First-principles data

BaMn2As2 (barium manganese arsenide) (I4/mmm), under biaxial strain of -0.5% in the (001) plane by GGA-PBEsol (remark: doubtful) => N(E) within ~0.2 eV of E_F 0.224 states/eV per atom
LaYAl2O6 (Imm2), under biaxial strain of +1% in the (001) plane by GGA-PBEsol => calculated E_g^dir 4.167 eV